DFT results

HfNi9Sn2 [P4/mmm] / r²SCAN / unscreened Drude plasma energy 2.28 eV / smallest eigenvalue of the unscreened plasma frequency tensor 2.12 eV / energy of the lowest-lying plasmon 16.34 eV / negative of the ratio of the real to the imaginary part of the permittivity at 633 nm 0.40 / solar absorptance αs (opaque) 38 % / VLT (10 nm film) 24 %
hexagonal Mg3PdAl3Si2 [P-62m, #189] / r²SCAN / unscreened Drude plasma energy 4.46 eV / smallest eigenvalue of the unscreened plasma frequency tensor 3.99 eV / energy of the lowest-lying plasmon 15.86 eV / solar absorptance αs (opaque) 42 % / VLT (10 nm film) 16 % / width of the hyperbolic frequency range 0.00 eV